Fe6Co (space group I4/mmm) by PBEsol+DMFT -> theoretical band gap Eg 0.0 eV
AgBGeO4(100) (space group I-4), 4.9 Å slab by HSE06 -> theoretical band gap Eg 3.9 eV